Task: estimate the r²SCAN+SOC result for In5N2PAs2 (space group R3m).
Answer: density of states N(E) averaged over approximately EF ± 0.2 eV 0.076 states/eV per atom

Task: estimate the LDA (VWN) result for the lanthanum nickel silicide LaNiSi2 (space group R-3m) (keeping the SrNiSi2 lattice).
Answer: density of states N(E) averaged over approximately EF ± 0.2 eV 0.420 states/eV per atom and avg. Fermi velocity vF 5.437 10⁵ m/s